{"compound": "second intermediate in the aqueous cleavage of the Si-O bond of Si(OH)3-OGe(OH)3 (a cluster model of SiGe's oxide) by H3PO4 with H3O⁺", "system": "3 further explicit waters, etchant at 1 mol/L, its parts already together, associative path; at this point: adduct", "method": "B3LYP-D4/C-PCM", "Si–O(leaving group) distance [angstrom]": 1.994}